According to r2SCAN+rVV10, the reaction ZrCp(NMe2)3 → C11H22N3Zr* + H* (by C-H scission; ZrCp(NMe2)3 = (cyclopentadienyl)tris(dimethylamido)zirconium) at a full inhibitor layer of aniline (bound by aniline → C6H6N* + ½ H2; 2.0 per nm²) on clean W(110) surface (supercell area of 1.48 nm²) has a Bader charge of the reacting W atom at the transition state of 0.23 e, a Bader charge of the reacting C atom at the transition state of -0.33 e and a Bader charge of the reacting H atom at the transition state of -0.10 e.